Simulation summary

Compound & System & Method & Remark & Result \\
\hline
Mn in place of Al at the Σ = 7 (321) symmetric tilt grain boundary (tilt axis [-111]) in CsCl-type RuAl & Al substitutional site, 2.9 Å off the boundary plane, 1 solute/1.00 nm² & r²SCAN & not checked against measurements & segregation energy from a substitutional site in bulk RuAl (negative if bound) 0.00 eV \\
Mg substituting for Ru at the coincidence interface of RuAl(110) with O-terminated α-quartz SiO2(0001) & one solute atom per 1.26 nm², matched at 10:6 surface cells, rotated by 0°, SiO2 strained by 1.1% and -1% & PBEsol & not checked against measurements; an idealized interface, with no sites tried inside the SiO2; the partner has distorted; the interface was relaxed in a higher electronic state & segregation energy from a substitutional site in bulk RuAl (negative if bound) (most stable site) -3.31 eV \\